{"compound": "HfO2 + 6.25 at.% La (cation basis), orthorhombic Pbca, antipolar, with 1.56% of O sites empty to balance the dopant charge", "system": "epitaxially strained to the (111) plane of the polar phase at -2% biaxial strain, in its own lowest-energy orientation, single Hf30La2O63 SQS", "method": "r2SCAN+rVV10", "volume per cation site [Å³]": 32.78, "mean in-plane stress (positive if tensile) [GPa]": -8.5}